Calculated properties

An O atom (bonded to 3 In and 1 Zn; 2.92 Å from the defect) at interstitial H (charge +1; as a hydroxyl; nearest metals Zn at 2.4 Å, Zn at 2.5 Å, Zn at 2.6 Å, Ga at 2.6 Å and In at 2.6 Å) in a-InGaZnO4 obtained at a quenching rate of 270 K ps⁻¹ was studied in DFT-r2SCAN (remark: not checked against measurements; a learned potential made the glass; without the cell's charged background, about 0.2 eV higher per unit of positive charge; with the core hole its sign may differ), where its initial-state contribution to the O 1s binding energy shift from the average over O atoms in the defect-free film equals 0.29 eV and its O 1s binding energy shift in the initial-state approximation, relative to the same atom without the defect equals 0.17 eV.
Within DFT-r2SCAN, an O atom (bonded to 4 In; 3.93 Å from the defect) at interstitial H (charge -1; as H on metal; nearest metals In at 1.9 Å, In at 2.0 Å, In at 2.7 Å, In at 2.9 Å and In at 3.4 Å) in amorphous In-Zn-O with In:Zn = 5:1 (remark: not checked against measurements; a learned potential made the glass; usually not the lowest form at this charge; includes a lasting rearrangement of the glass; without the cell's charged background, about 0.2 eV higher per unit of positive charge; with the core hole its sign may differ) is found to have an initial-state contribution to the O 1s binding energy shift from the average over O atoms in the defect-free film of 0.20 eV and an O 1s binding energy shift in the initial-state approximation, relative to the same atom without the defect of 0.31 eV.
Within DFT-r2SCAN, an O atom (bonded to 1 In and 2 Ga; 3.93 Å from the defect) at interstitial H (charge -1; as a hydroxyl; nearest metals Zn at 2.4 Å, In at 2.7 Å, In at 2.8 Å, Ga at 2.8 Å and Ga at 3.0 Å) in amorphous In-Ga-Zn oxide (In:Ga:Zn = 1:3:2) (remark: not checked against measurements; a learned potential made the glass; it may ionize in a larger cell; metals trap two of the electrons, and in HSE06 such forms are almost never as stable as charge +1; without the cell's charged background, about 0.2 eV higher per unit of positive charge; with the core hole its sign may differ) is found to have an initial-state contribution to the O 1s binding energy shift from the average over O atoms in the defect-free film of -0.19 eV and an O 1s binding energy shift in the initial-state approximation, relative to the same atom without the defect of 0.14 eV.
Within DFT-r2SCAN, an O atom (bonded to 4 In; to 3 In without the defect; 3.24 Å from the defect) at interstitial H (charge -1; as H on metal; nearest metals Zn at 1.6 Å, In at 1.9 Å, Zn at 2.4 Å, Zn at 2.7 Å and In at 2.8 Å) in amorphous In-Zn-O with In:Zn = 1:1 (remark: not checked against measurements; a learned potential made the glass; usually not the lowest form at this charge; without the cell's charged background, about 0.2 eV higher per unit of positive charge; with the core hole its sign may differ) is found to have an initial-state contribution to the O 1s binding energy shift from the average over O atoms in the defect-free film of -0.29 eV and an O 1s binding energy shift in the initial-state approximation, relative to the same atom without the defect of -0.05 eV.
Within DFT-r2SCAN, an O atom (neighbours Zn at 1.87 Å (which has 4 O), Zn at 1.92 Å (4 O), In at 2.12 Å (5 O); 3.22 Å from the defect) at an O vacancy (charge +2; the missing O was bonded to 1 In, 1 Ga and 2 Zn; nearest metals Zn at 2.4 Å, Zn at 2.4 Å, Ga at 2.6 Å, Zn at 3.3 Å and Ga at 3.4 Å) in amorphous oxide with a metal composition of In:Ga:Zn = 1:1:2 (remark: not checked against measurements; a learned potential made the glass; includes a lasting rearrangement of the glass; without the cell's charged background, about 0.2 eV higher per unit of positive charge; with the core hole its sign may differ) is found to have an initial-state contribution to the O 1s binding energy shift from the average over O atoms in the defect-free film of -0.70 eV and an O 1s binding energy shift in the initial-state approximation, relative to the same atom without the defect of -1.15 eV.